DFT results

| compound | symmetry | theory | surface energy [J/m²] |
|---|---|---|---|
| HfZn2Al(1 1 0) slab | P4/mmm | r²SCAN | 1.91 |